{"compound": "α-quartz SiO2(0001) with 9.7 geminal silanols per nm²", "system": "etch step (*O)Si(OH)3 + H2O(g) + NH3(g) → *OH + NH3(g) + Si(OH)4(g) (H2O breaking the last Si-O back bond, with NH3 as the proton's relay; once the site has reacted with 1 H2O), 1.44 nm² cell", "method": "HSE06-D3(BJ)//r²SCAN+rVV10", "remark": "not checked against measurements", "pre-reaction coadsorption energy of the two molecules (negative values indicate binding) [eV]": -1.27}